Q: What does PET-OMat-S (machine-learned potential) give for HfInPd6 (space group P4/mmm, No. 123)?
A: The volume is 16.3 Å³ per atom.

Task: estimate the PET-MAD-S 1.6 (machine-learned potential) result for Sn3Cu2Ag (space group R-3c).
Answer: volume 20.2 Å³ per atom